Calculated properties

Within DFT (r2SCAN), CsVOF4 (Pnma, No. 62) is found to have an energy separation between the two highest valence bands of 0.00 eV.
Within DFT (r2SCAN), AgNiSbS3 (P212121) is found to have an energy separation between the two highest valence bands of 0.00 eV.
spinel Ag2WO4 was studied in DFT (r2SCAN), where its energy separation between the two highest valence bands equals 0.00 eV.
Within r2SCAN+rVV10, TlYSeS (P6_3mc, No. 186) is found to have an energy separation between the two highest valence bands of 0.79 eV.
Within DFT (r2SCAN), BaSbO2Cl (Cmcm, No. 63) is found to have an energy separation between the two highest valence bands of 1.19 eV.
Within r2SCAN+rVV10, CsSnI2Cl (Cm, No. 8) is found to have an energy separation between the two highest valence bands of 2.18 eV.
KPmSe2 (R-3m, No. 166) was studied in r2SCAN+rVV10, where its energy separation between the two highest valence bands equals 0.00 eV.
Within r2SCAN+rVV10, PdTeO3 (C2/m, No. 12) is found to have an energy separation between the two highest valence bands of 0.00 eV.
Within r2SCAN+rVV10, Tl3NbS4 (I-43m, No. 217) is found to have an energy separation between the two highest valence bands of 0.27 eV.
Within r2SCAN+rVV10, TlGaCl4 (Pnma, No. 62) is found to have an energy separation between the two highest valence bands of 0.00 eV.
RaP3 (C2/m, No. 12) was studied in r2SCAN+rVV10, where its energy separation between the two highest valence bands equals 0.40 eV.
Within DFT (r2SCAN), CaSbF5 (C2/c, No. 15) is found to have an energy separation between the two highest valence bands of 0.08 eV.
Na2LiAsBr6 (R3, No. 146) was studied in r2SCAN+rVV10, where its energy separation between the two highest valence bands equals 0.44 eV.
Within r2SCAN+rVV10, RbNaBeCl4 (P2_1/m, No. 11) is found to have an energy separation between the two highest valence bands of 0.13 eV.
Na3InAs2 (P2_1/c, No. 14) was studied in DFT (r2SCAN), where its energy separation between the two highest valence bands equals 0.00 eV.
Within DFT (r2SCAN), NaB(OH)4 (P2_12_12_1, No. 19) is found to have an energy separation between the two highest valence bands of 0.00 eV.
(NH4)2NaRh(NO2)6 (Fm-3, No. 202) was studied in DFT (r2SCAN), where its energy separation between the two highest valence bands equals 0.00 eV.
Within r2SCAN+rVV10, C6H8N2O (P21/c) is found to have an energy separation between the two highest valence bands of 0.00 eV.
Within r2SCAN+rVV10, Rb2KInBr4 (P2/m, No. 10) is found to have an energy separation between the two highest valence bands of 1.48 eV.
PbMgCdO4 (Imma, No. 74) was studied in DFT (r2SCAN), where its energy separation between the two highest valence bands equals 0.00 eV.
Within r2SCAN+rVV10, BaCl2 (P-62m) is found to have an energy separation between the two highest valence bands of 0.00 eV.
Ca5O4(OH)2 (P-3m1, No. 164) was studied in r2SCAN+rVV10, where its energy separation between the two highest valence bands equals 0.00 eV.
Within r2SCAN+rVV10, C30H26F8S2 (P-1, No. 2) is found to have an energy separation between the two highest valence bands of 0.62 eV.
Na6BeO4 (P63mc) was studied in DFT (r2SCAN), where its energy separation between the two highest valence bands equals 0.00 eV.
Within DFT (r2SCAN), SrNi2S3 (P41212) is found to have an energy separation between the two highest valence bands of 0.02 eV.
Within DFT (r2SCAN), Li3Pm2ErSe6 (C2/m) is found to have an energy separation between the two highest valence bands of 0.09 eV.
LiCa2InGe2 (Pnma) was studied in DFT (r2SCAN), where its energy separation between the two highest valence bands equals 0.15 eV.
Within DFT (r2SCAN), Ca3BN3 (P6_3/m, No. 176) is found to have an energy separation between the two highest valence bands of 0.15 eV.
Within r2SCAN+rVV10, RbNaYCl5 (C2/c, No. 15) is found to have an energy separation between the two highest valence bands of 0.00 eV.
Within r2SCAN+rVV10, C14H22N2Sn (Cmcm, No. 63) is found to have an energy separation between the two highest valence bands of 0.00 eV.
KAg3O2 (Ibam) was studied in DFT (r2SCAN), where its energy separation between the two highest valence bands equals 0.20 eV.
Within DFT (r2SCAN), SrMgUO5 (C2/c, No. 15) is found to have an energy separation between the two highest valence bands of 0.07 eV.